Simulation summary

With DFT-PBEsol, we obtain for SrMn₂O₄ [No. 40] a net moment of 0.00 μB/atom.
With DFT-PBE, we obtain for HBO [No. 167] a net moment of 0.00 μB/atom.
With HSE06+D3, we obtain for Li₂PbO₂ [No. 44] a net moment of 0.00 μB/atom.
Calculations on chromium(III) arsenate (CrAsO₄) [No. 14] with DFT-r2SCAN yield a net moment of 0.00 μB/atom.
Calculations on RbTlO [No. 12] with DFT-PBE yield a net moment of 0.00 μB/atom.
Calculations on CsSb₂ [No. 12] with HSEsol yield a net moment of 0.00 μB/atom.
With DFT-r2SCAN, we obtain for MgBe₂H₆ [No. 140] a net moment of 0.00 μB/atom.
With DFT-PBE, we obtain for Na7Bi2 [Pn-3m] a net moment of 0.00 μB/atom.
Calculations on SrGdAu₂Sb₂ [No. 194] with r²SCAN+rVV10 (remark: the magnetic order is undecided) yield a net moment of 0.00 μB/atom.
Calculations on Ta₆Si₃B [No. 193] with DFT-r2SCAN yield a net moment of 0.00 μB/atom.
With r²SCAN+rVV10, we obtain for NaCu₂VSe₄ [No. 9] a net moment of 0.00 μB/atom.
Calculations on Ca5B3C3N3 [R3m] with r²SCAN+rVV10 yield a net moment of 0.14 μB/atom.